Calculated properties

hexagonal ordered FeGe0.5Si0.5 (space group P-6m2, No. 187), (0001) plane strained biaxially by +3% by AM05 => magnetic moment 0.52 μ_B/atom; vs experiment: unstrained FeGe0.5Si0.5 (alloy, cubic FeSi type, P213): saturation moment per atom 0.1 μB (polycrystal, 5 K, spontaneous moment, SQUID magnetometry)
trigonal NiPtTe2 (space group P-3m1, No. 164) by HSE03 => theoretical band-gap energy 0.00 eV